Computed values

bare (0001)-oriented Ru, band of the C-H stretch of CH3 bonded to N (mixed with the antisymmetric C-H stretch of CH3 bonded to N; the 3rd highest in wavenumber of 7 such; one mode per cell) at the reacting site after the step Ta(NMe2)5 → Ta(NMe2)4* + NMe2*, cell area 1.0 nm² | r²SCAN+rVV10 (remark: not checked against measurements; the product may have lower forms) | IR band intensity per simulation cell (electric field along the surface normal) 16 km/mol
(2×1)-reconstructed Si<sub>0.5</sub>Ge<sub>0.5</sub>(100) surface with each dimer atom capped by a single H, band of the bend of GeH bonded to Ge and two Si (2 modes per cell) at the reacting site after the step Si-H* + Hf(NEtMe)4 → Si-Hf(NEtMe)3* + HNEtMe, cell area 1.2 nm² | PBEsol (remark: not checked against measurements; one random arrangement of the alloy; the product may have lower forms; rough, from few k-points) | integrated IR absorption intensity per cell, summed over both in-plane polarisations 1100 km/mol
α-cristobalite SiO<sub>2</sub>(101) surface with 4.9 single silanol groups per nm², band of the skeletal bend at CH bonded to two C and Ru (mixed with the antisymmetric Ru-C stretch of CH bonded to two C and Ru; the lower in wavenumber of 2 such; one mode per cell) at the reacting site before the step O-Ru(EtCp)* + N2H4 → O-Ru(NHNH2)* + EtCpH (earlier: Ru(EtCp)(dmpd) binds at O-H and loses dmpd as Hdmpd; dmpd = 2,4-dimethylpentadienyl), cell area 1.6 nm² | r²SCAN+rVV10 (remark: not checked against measurements) | IR band intensity per simulation cell (electric field along the surface normal) 0.2 km/mol
hydroxylated monoclinic HfO2(-111), with 2.3 terminal OH and 2.3 bridging OH per nm², band of the antisymmetric Hf-O stretch of O bonded to three Hf and Mo (mixed with the Hf-O stretch of O bonded to Hf and Mo; Mo-O stretch of O bonded to three Hf and Mo; one mode per cell) at the reacting site after the step O-H* + MoO2Cl2 → O-MoO2Cl* + HCl, 1.3 nm² cell | rev-vdW-DF2 (remark: not checked against measurements; the product may have lower forms; less sure, as it couples to atoms that were held) | IR band intensity per simulation cell (electric field along the surface normal) 0.9 km/mol